Simulation summary

CsCl-type NiAl Σ3 (112)[1-10] symmetric tilt boundary with interstitial N, solute coverage of 2.49 nm⁻² by r2SCAN meta-GGA -> minimum N-Ni internuclear distance 1.90 Å, minimum N-Al internuclear distance 1.90 Å, Bader charge of the N solute -2.30 e, normal expansion relative to the clean grain boundary 0.09 Å